DFT results

Task: estimate the DFT (r2SCAN) result for Ti on Si's site with added H near the interface of nitrided SiO2 on the polar faces of 4H-SiC (3.1 Å from interface 1 into the 4H-SiC, Si-face (0001) 4H-SiC in contact with nitrided SiO$_2$) (remark: one site in one model; its depth differs with its charge; not checked against measurements).
Answer: thermodynamic transition level ε(+1/-1) relative to the 4H-SiC valence band maximum 1.00 eV